formula, symmetry, system, theory, electron work function [eV]
NaCl-type ErBi (100) surface, -, -, r2SCAN+rVV10, 4.05
tetragonal CaPd6Bi (111) surface, #123, -, DFT-r2SCAN, 4.03
U2NiC2, I4/mmm, (110) surface, DFT-r2SCAN, 2.45
Ca6Pd5, Immm, (123) surface, DFT-r2SCAN, 2.90
tetragonal Nb4NiSi (201) surface, #124, nonmagnetic calculation, DFT-r2SCAN, 3.91
MgCu2-type ScNi2 (331) surface, -, nonmagnetic calculation, DFT-r2SCAN, 3.65
BiPtSe, P213, (210) surface, DFT-r2SCAN, 4.47
orthorhombic YNiGa (201) surface, #62, nonmagnetic calculation, DFT-r2SCAN, 3.47
cubic La3Ga (221) surface, #221, -, DFT-r2SCAN, 2.80
rhombohedral GdNi3 (0001) surface, #166, -, DFT-r2SCAN, 3.05
orthorhombic La5RuSn2 (201) surface, #55, -, r2SCAN+rVV10, 3.18
orthorhombic BiIn2Te3 (001) surface, #71, -, r2SCAN+rVV10, 4.50